PtSeTe (C2/m); PBEsol (remark: without LO-TO splitting); ω_max(Γ) 208 cm^-1